amorphous oxide of Ga and Zn in the atomic ratio 5:1, Ga atom (bonded to 4 O; 3.28 Å from the defect) at interstitial H (charge -1; as H on metal; nearest metals Zn at 1.7 Å, Ga at 1.7 Å, Zn at 2.8 Å, Ga at 3.1 Å and Ga at 3.1 Å)
functional: LAK on r2SCAN geometries
remark: such values missed their lab check; a learned potential made the glass; usually not the lowest form at this charge
⁷¹Ga C_Q: 7.2 MHz

amorphous oxide of In and Ga in the atomic ratio 1:5, Ga atom (neighbours O at 1.90, 1.91 and 1.93 Å; H at 1.54 Å; nearest metal Ga at 2.86 Å; 1.54 Å from the defect) at interstitial H (charge -1; as H on metal; nearest metals Ga at 1.5 Å, Ga at 3.0 Å, Ga at 3.0 Å, Ga at 3.2 Å and Ga at 3.3 Å)
functional: HSE06 on r2SCAN geometries
remark: such values missed their lab check; a learned potential made the glass; usually not the lowest form at this charge
⁷¹Ga C_Q: 35.6 MHz
electric field gradient asymmetry parameter: 0.86